DFT results

hafnium zirconium tungsten nitride (HfZrW2N4) in No. 119; PET-MAD-S 1.6 (machine-learned potential) (remark: without LO-TO splitting); top optical phonon 490 cm⁻¹